## Ga4 La3 Pt4 [C2/m], Au substituting for Pt (6-fold site), 1 out of 12
HSE06 results
remark: doubtful: it includes the strain energy of another functional's geometry
substitutional energy: 1.17 eV

## B6 Y1 [Pm3̄m], Ta substituting for Y, 1 out of 4
PBEsol results
substitutional energy: 4.33 eV

## B1 ScS, Co substituting for Sc, 1 out of 16
PBEsol results
remark: doubtful: two programs disagree under PBEsol
substitutional energy: 2.36 eV

## Ge2 Nb1 Sb2 V1 [P4mm], Ti substituting for Nb, 1 out of 4
PBEsol results
substitutional energy: -0.38 eV

## Ga4 Ir1 Ru2 Sr1 [R3̄m], Mn substituting for Ir, 1 out of 4
r²SCAN results
remark: doubtful
substitutional energy: 0.26 eV

## rutile GeO2 [P42/mnm], P substituting for Ge, 1 in 16
MS1 results
remark: doubtful: it includes the strain energy of another functional's geometry
substitutional energy: 1.47 eV

## Co1 Fe2 [P3̄m1], Ga substituting for Co, 1 out of 9
MACE-MPA-0 (machine-learned potential) results
substitutional energy: -0.38 eV

## As2 Ba1 Ru1 Ta1 [I4̄m2], Si substituting for As, 1 out of 10
r²SCAN results
substitutional energy: 0.80 eV